Computed values

Task: estimate the DFT-r2SCAN result for a neutral Fe-on-Ti antisite (FeTi) in TiFeB$_{2}$ (titanium iron boride) (Pmn2$_{1}$) (32-atom host supercell, chemical potentials taken from the elemental phases) (remark: not the ground state; doubtful: it includes the strain energy of another functional's geometry).
Answer: E$_{f}$ 1.64 eV

Task: estimate the MACE-MPA-0 (machine-learned potential) result for a neutral O vacancy (VO) (next to 1 Ge, 1 Si and 1 Sn) in Sn$_{2}$GeSiO$_{8}$ (Cmmm) (24-atom host supercell, chemical potentials taken from the elemental phases).
Answer: E$_{f}$ 3.63 eV